DFT results

Formula, Space group, Method, Result
Li₂MnV(PO₄)₂, P2₁/m, r2SCAN+U, max. atomic-sphere spin moment m_s 4.24 Bohr magnetons
Ba2RhTaO6, Fm-3m, hybrid DFT (HSE06), computed minimum vertical gap between the valence and conduction bands 3.05 eV; computed band gap with SOC 3.00 eV; computed minimum direct band gap with spin-orbit coupling 3.00 eV
Sc₂Ru₂C₃, C2/m, DFT (r2SCAN), bare intraband plasma frequency ħω_p 3.72 eV; lowest principal unscreened plasma frequency 2.82 eV; lowest-energy plasmon 17.45 eV; solar absorptance of an opaque sample 46 %; daylight transmittance of a 10 nm film 28 %; width of the hyperbolic region 0.00 eV
CoRhF₆, P1̄, r2SCAN+U, B_0 39 GPa
Mn₃VSe₈, R3̄m, r2SCAN+rVV10, Mn-3d N(E_F) per eV per Mn atom 0.14; V-3d N(E_F) per eV per V atom 1.20; Se-4p N(E_F) per eV per Se atom 0.21
K₄Ac₃PuS₈, R3̄m, hybrid DFT (HSE06), computed band gap E_g 2.84 eV
Fe2Pt9Au, P4/mmm, DFT (r2SCAN), mean Bader effective charge Q_B of Fe 1.06 e; mean Bader effective charge Q_B of Pt -0.24 e; mean Bader effective charge Q_B of Au 0.03 e
NaTbP₄O₁₂, P2₁/c, r2SCAN shifted to the HSE06 gap, static index of refraction (electronic only) 1.60; high-frequency dielectric constant 2.56; optical constant n at 589 nm 1.61; Δn(λ → ∞) 0.031; 589 nm birefringence 0.032; Abbe coefficient 80
VRh₃, Pmmn, DFT (r2SCAN), lightness in the CIE L*a*b* color space 88; CIELAB red-green coordinate a* -1; b* value -1; chroma in the CIE L*a*b* colour space 1
BaPdUO₆, P3̄1c, DFT (r2SCAN), n(U 5f) per atom summed over filled states 2.5; occupied U 5f band center relative to the valence band maximum -2.17 eV; n(O 2p) per atom summed over filled states 4.7; occupied O 2p band center relative to the valence band maximum -2.69 eV
KNi₂S₃, R3̄m, r2SCAN shifted to the HSE06 gap, computed absorption onset relative to the band gap 0.05 eV; direct absorption onset at α = 10 μm⁻¹ 1.83 eV; α_dir(589 nm) 25 per μm; theoretical maximum power conversion efficiency of a 0.5 μm thick solar cell from direct absorption 30.3 %
CaPdZnSi₂, I4̄m2, DFT (r2SCAN), interband ε_2 at 0.5 eV 19; interband ε_2 at 0.75 eV 28; interband ε_2 at 1 eV 25; interband ε_2 at 1.25 eV 14; interband ε_2 at 1.5 eV 9.5; interband ε_2 at 2 eV 10
Sr₄Ir₂Zn₃, C2/m, DFT (r2SCAN), g(E_F) 0.52 per eV per atom
CaGd₂Po₄, P2/m, r2SCAN+rVV10, Ca-site V_zz -0.94 ×10²¹ V/m²; η of the EFG at Ca 0.11; magnitude of the Ca quadrupole coupling constant 0.923 MHz; highest ν_NQR(Ca) 0.198 MHz
Ba₂SrUO₆, P2₁/c, DFT (r2SCAN), magnitude of the Sr quadrupole coupling constant 12.5 MHz; highest ν_NQR(Sr) 2.07 MHz; U-site V_zz 9.19 ×10²¹ V/m²; η of the EFG at U 0.76
SrTc2F11, I4/mcm, DFT (r2SCAN), E_above_hull 0.0 meV/atom; cohesion energy 4.49 eV per atom; mass per unit volume 3.77 g/cm³